Task: estimate the DFT (r2SCAN) result for a Zn atom (neighbours O at 1.92, 1.93 and 2.05 Å; H at 1.64 Å; nearest metal In at 3.03 Å; 1.64 Å from the defect) at interstitial H (charge -1; as H on metal; nearest metals Zn at 1.6 Å, In at 1.9 Å, In at 3.0 Å, Zn at 3.3 Å and Zn at 3.3 Å) in amorphous In-Ga-Zn oxide (In:Ga:Zn = 2:2:1) (remark: not checked against measurements; a learned potential made the glass; usually not the lowest form at this charge; includes a lasting rearrangement of the glass; without the cell's charged background, about 0.2 eV higher per unit of positive charge; with the core hole its sign may differ).
Answer: initial-state Zn 1s core-level binding energy shift relative to the Zn average in the defect-free film 0.23 eV and initial-state zinc 1s core-electron binding energy minus that of the same atom without the defect 0.61 eV

Q: What does DD-PBE0 on HSE06 geometries give for a copper substitutional on gallium in β-gallia (charge +1, spin 3/2, on the Ga site with 6 O at a mean 2.00 Å, about Cs symmetry, nucleus: Cu with 6 O at 1.94 to 2.03 Å, part of the defect and with the most spin)?
A: The spin density integrated over the atom's Voronoi cell is 1.094 electrons.

Task: estimate the optB88-vdW//rev-vdW-DF2 result for adsorbed CH3CH2CH2C on Ru(10-11) (remark: the same calculation in rev-vdW-DF2 missed its lab check).
Answer: formation energy referenced to gas-phase CH4 and H2 1.56 eV

Task: estimate the DD-PBE0 on HSE06 geometries result for interstitial F next to interstitial H in monoclinic HfO2 in P21/c (charge +1, spin 1/2, about C1 symmetry, nucleus: Hf with 7 O at 2.05 to 2.32 Å and 1 F at 2.22 Å, 2.21 Å from the atom with the most spin).
Answer: spin density integrated over the atom's Voronoi cell -0.003 electrons

Task: estimate the RPBE//rev-vdW-DF2 result for the H-transfer step from adsorbed CH3C to the Mo(321) surface, CH3C* → CH2C* + H*.
Answer: forward activation barrier from the adsorbed reactant 0.29 eV

Q: What does DFT (r2SCAN) give for a chlorine substitutional on oxygen in baddeleyite (zirconium oxide) (charge +1, on the O site with 3 Zr at 2.05 to 2.16 Å, atom: Zr with 6 O at 2.04 to 2.25 Å and 1 Cl at 2.63 Å, 2.6 Å from the defect)?
A: The ground-state partial charge on zirconium from Bader analysis is 2.63 e and the change in Zr Bader charge relative to the perfect crystal is -0.03 e.

Q: What does DFT (r2SCAN) give for a pair made of a boron-on-nitrogen antisite defect and hydrogen in an interstitial position in h-boron nitride in P63/mmc (at the measured lattice, charge +1, Cs symmetry, atom: the defect's B, with 1 H and 3 B as neighbours)?
A: The largest eigenvalue of the on-site force-constant matrix (all other atoms held fixed) is 42.6 eV/Å², the self-force constant along the middle principal axis with the rest of the lattice frozen is 34.1 eV/Å² and the on-site force constant along the softest direction (all other atoms fixed) is 7.12 eV/Å².

Task: estimate the HSE06 on r2SCAN geometries result for an In atom (bonded to 5 O; 3.09 Å from the defect) at interstitial H (charge -1; as a hydroxyl; nearest metals In at 2.6 Å, Ga at 2.7 Å, In at 2.7 Å, In at 3.1 Å and Zn at 3.2 Å) in a-InGaZnO (In:Ga:Zn = 10:1:1) (remark: such values missed their lab check, which had only other elements; a learned potential made the glass; metals trap two of the electrons, and in HSE06 such forms are almost never as stable as charge +1; includes a lasting rearrangement of the glass).
Answer: nuclear quadrupole interaction constant C_Q(¹¹⁵In) 152 MHz

Q: What does ωB97M-V//PBE0-D3(BJ) give for the gas-phase reaction Te(OiPr)2 → Te(OH)(OiPr) + propene (remark: not checked against measurements)?
A: The ΔH‡_298K for a single step is 237.5 kJ mol⁻¹, the one-step Gibbs energy of the transition state relative to the reactants at 298 K and 1 bar is 234 kJ mol⁻¹, the one-step Gibbs energy of the transition state relative to the reactants at 500 K and 1 bar is 231 kJ mol⁻¹ and the one-step Gibbs energy of the transition state relative to the reactants at 700 K and 1 bar is 229 kJ mol⁻¹.

Task: estimate the DFT (LDA) result for Sc-substituted anatase TiO2 with 2 Sc on the Ti sublattice and 1 vacancy on the O sublattice per 8 f.u. (lowest arrangement found, stress-free, space group P1) (remark: not checked against measurements; the anatase cell is probably only metastable; the anatase cell is partly reconstructed).
Answer: theoretical bandgap 2.9 eV

Task: estimate the DFT (r2SCAN) result for an O atom (bonded to 1 Ga and 2 Zn; 3.42 Å from the defect) at an O vacancy holding two H (charge +2; as one H on metal and a hydroxyl; the missing O was bonded to 2 In and 2 Ga; nearest metals Ga at 1.8 Å, In at 2.0 Å, Ga at 2.4 Å, In at 2.6 Å and In at 3.7 Å) in a-InGaZnO4 model prepared by cooling at 270 K/ps (remark: not checked against measurements; a learned potential made the glass; without the cell's charged background, about 0.2 eV higher per unit of positive charge; with the core hole its sign may differ).
Answer: initial-state O 1s core-level binding energy shift relative to the O average in the defect-free film -0.23 eV and initial-state oxygen 1s core-electron binding energy minus that of the same atom without the defect 0.27 eV

Q: What does rev-vdW-DF2 give for Ga in place of one Si atom 4.9 Å below the Ni/Si-terminated NiSi(111) surface (axes b < a < c) (remark: this method missed its lab check on pure metals)?
A: The substitution energy E_sub with GaH3 gas minus 3/2 H2 as the Ga reservoir and solid Si as the Si reservoir is -1.24 eV.

Task: estimate the PBEsol on HSE06 geometries result for an aluminum substitutional on silicon in sinoite (disilicon dinitride oxide) (charge +1, spin 1, about C1 symmetry, nucleus: Si with 1 O at 1.61 Å and 3 N at 1.70 to 1.76 Å, 1.76 Å from the atom with the most spin).
Answer: spin density integrated over the atom's Voronoi cell -0.002 electrons

Q: What does r2SCAN+rVV10 give for HfI4 adsorbed on a full inhibitor layer of acetylacetone (enol) (bound by Hacac → C5H7O2* + ½ H2; 2.7 per nm²) on Cu(111) (clean surface) (1.48 nm² cell) (remark: not checked against measurements; it binds more strongly between the inhibitors)?
A: The molecular ΔE_ads (negative for binding) is -0.51 eV.

Task: estimate the DFT (r2SCAN) result for a suspended 0.48 nm diameter [2-1-10]-oriented nanowire of niobium disilicide in P6222 (6 atoms per repeat, as Nb2Si4) (remark: partly reconstructed from the ideal cut).
Answer: mean change in bond length after relaxation, relative to the as-cut structure -2.5 % and maximum transverse internuclear separation d_max in the wire 3.2 Å

Q: What does scalar-relativistic r2SCAN give for a pair of neutral Mg and Pd atoms in vacuum (lowest electronic state found, relative to the separate atoms) (remark: not checked against measurements)?
A: The interatomic potential energy U(r) at r = 1.1 Å is 58.35 eV, the interatomic potential energy U(r) at r = 1.2 Å is 36.22 eV, the interatomic potential energy U(r) at r = 1.3 Å is 22.27 eV, the interatomic potential energy U(r) at r = 1.4 Å is 13.46 eV, the interatomic potential energy U(r) at r = 1.5 Å is 7.842 eV and the interatomic potential energy U(r) at r = 1.6 Å is 4.221 eV.

Q: What does LC-ωPBE-D3(BJ)/SMD//B3LYP-D4 give for the aqueous oxidation of the Si-Si bond of SiH2(OH)-Si(SiH3)(GeH3)2 (a cluster model of SiGe) by HO2⁻ (3 further explicit waters, etchant at 1 mol/L, multistep oxidation) (remark: this method missed its lab check)?
A: The Gibbs free energy barrier at 25 °C (largest rise from the reactants or any preceding minimum) is 54.7 kJ mol⁻¹ and the log10 of the per-bond transition state theory rate in s⁻¹ at 25 °C in 1 M etchant is 3.2.

Q: What does B3LYP-D4/C-PCM give for the fourth intermediate in the aqueous cleavage of the Si-O bond of SiF3-OSiF3 (a cluster model of SiO2) by HF2⁻ (3 further explicit waters, etchant at 1 mol/L, associative path; at this point: adduct)?
A: The distance between the central Si and the leaving O is 1.781 Å.

Task: estimate the DFT (r2SCAN) result for a free-standing 0.63 nm thick (110) film of RuAl in Pm-3m (3 atomic layers, with 7.9 N atoms/nm² adsorbed in an ordered layer on the top face) (remark: not checked against measurements).
Answer: [E(slab + n N) − E(slab) − (n/2) E(N2)]/n without ZPE -0.15 eV

Task: estimate the r2SCAN-D4//ωB97X-D3(BJ) result for the gas-phase dissociative electron attachment e⁻ + iPr-fmd → (CH3)2CHNCHN + iPr⁻ (parent molecule: the neutral radical of the N,N'-diisopropylformamidinato ligand) (remark: not checked against measurements).
Answer: thermochemical onset at 0 K 3.39 eV

Task: estimate the r2SCAN+rVV10 result for the rutile modification of TiO2 ((100) film strained 25% of the way to the lattice of RuO2, space group Pnnm, the ideal rutile cell's axes) (remark: this method missed its lab check; functionals disagree on whether it's polar; its symmetry isn't settled; r2SCAN+rVV10 missed a lab check of how strain shifts anatase's soft mode; undoped rutile TiO2 comes out much too soft).
Answer: soft-mode frequency ωs in the a direction 93 cm-1, b-axis soft-mode frequency 97 cm-1, wavenumber of the soft transverse optical phonon polarised along c 60 cm-1, relative weight of the soft mode in the phonon part of the permittivity (E ∥ a) 0.99, Δε_soft/ε_ion along b 0.99 and soft-mode fraction of the ionic dielectric tensor component ε_ion,cc 1

Task: estimate the DFT (LDA) result for a film of 4 MoS2 monolayers stacked AbA, BcB, CaC, AcA from bottom to top (sites lettered from the bottom, anions in capitals) (remark: not checked against measurements).
Answer: valence band edge referenced to the upper vacuum level -5.486 eV and conduction band edge with respect to the vacuum level above the slab -4.642 eV

Task: estimate the DFT (LDA) result for antipolar orthorhombic (Pbca) HfO2 with Y on 6.25% of the cation sites and F on 3.12% of the anion sites (stress-free, one quasi-random Hf30Y2O62F2 cell) (remark: not checked against measurements).
Answer: theoretical bandgap (counting any defect levels) 4.2 eV

Task: estimate the CCSD(T)//ωB97X-D3(BJ) result for gaseous Bi(NMe2) (name: (dimethylamido)bismuth) (remark: not checked against measurements).
Answer: first VDE of the corresponding monoanion 1.06 eV

Q: What does RPBE ΔSCF on r2SCAN+rVV10 geometries give for a surface Al atom (bonded to 6 Ni and 4 Al, and to Br of the adsorbate; level with the adsorbate-free surface's top heavy atom) beside adsorbed atomic Br on pristine NiAl (110) facet (coverage 1.08 per nm²) (remark: its lab check passed, but had no case like this; its calibration, in a metal, may not carry over)?
A: The Al 2p3/2 core-level binding energy (CLBE, Fermi-level reference, aligned to one measured peak) is 72.84 eV.

Q: What does DFT (r2SCAN) give for the inversion domain boundary of the type IDB* on (11-20) in GaAs in P63mc (repeated every 30 Å) (remark: not checked against measurements; a shift away from the gap comes only from the repetition)?
A: The theoretical decrease in band gap is -0.040 eV, the valence-band offset relative to the perfect crystal (positive when the edge is higher) is -0.014 eV and the CBM shift relative to the perfect crystal is 0.026 eV.

Task: estimate the DFT-PBEsol result for Al self-diffusion in bulk fcc Al (remark: the same calculation in r2SCAN missed its lab check).
Answer: activation enthalpy of diffusion, including any defect formation enthalpy 1.39 eV

Q: What does transition-state theory on r2SCAN+rVV10 give for the reaction [C6H5N]H* + Hf(NMe2)4 → [C6H5N]Hf(NMe2)3* + HNMe2 (Hf(NMe2)4 = tetrakis(dimethylamido)hafnium) at a full inhibitor layer of aniline (bound by aniline + OH* → C6H6N* + H2O; 3.6 per nm²) on wurtzite-structure (B4) CoO(0001) with 5.7 bridging OH per nm², standing in for the native oxide of cobalt (1.40 nm² cell, gas at 10 Pa) (remark: not checked against measurements; with estimated vibrations)?
A: The log10 of the frequency factor for reaction of the adsorbed molecule in s⁻¹ at 250 °C is 7.8 and the log10 of the forward rate constant from the adsorbed state (s⁻¹) at 250 °C is -16.6.

Q: What does r2SCAN ΔSCF on r2SCAN+rVV10 geometries give for a C atom (in C10H14IrO4; bonded to 3 H and C; one of 4 alike) of the adsorbed product of the step N-H* + Ir(acac)3 → N-Ir(acac)2* + Hacac on Si3N4(0001) (β phase, NH2: 6.0 nm⁻², NH: 6.0 nm⁻²) (coverage 0.67 per nm²) (remark: its lab check passed, but had no case like this; the product may have lower forms)?
A: The C 1s binding energy (referenced to the vacuum level of the adsorbate-free surface, calibrated to one measured line) is 289.86 eV.

Task: estimate the DFT (r2SCAN) result for a Ga atom (neighbours O at 1.90, 1.92, 1.95, 1.96 and 2.09 Å; nearest metal Ga at 2.80 Å; 2.12 Å from the defect) at an O vacancy (charge +1; the missing O was bonded to 3 Ga and 1 Zn; nearest metals Ga at 1.7 Å, Ga at 2.1 Å, Ga at 2.1 Å, Zn at 2.7 Å and Ga at 3.5 Å) in amorphous GaZnO_x (Ga/Zn = 5/1) (remark: a learned potential made the glass; this form is never the stable one in HSE06).
Answer: site-projected s spin magnetisation (PAW sphere) 0.002 electrons, np↑ − np↓ within the atomic PAW sphere 0.005 electrons and net spin of d character in the atom's projector augmented-wave sphere 0.005 electrons

Q: What does PBE0-D3(BJ)//ωB97X-D3(BJ) give for Rh(NH2)(OAc)2(g) dissociating to Rh(OAc)2(g) and NH2(g) (remark: not checked against measurements)?
A: The bond dissociation energy at 0 K is 1.81 eV.

Task: estimate the RPBE on r2SCAN geometries result for an extra Al atom in amorphous Ni55W45 (relaxed from the largest voids, mean over sites) (remark: the same calculation in r2SCAN missed its lab check; a learned potential made the glass; other atoms move most in some hops; single hops understate the barrier to diffusion).
Answer: lowest barrier for a single hop 2.11 eV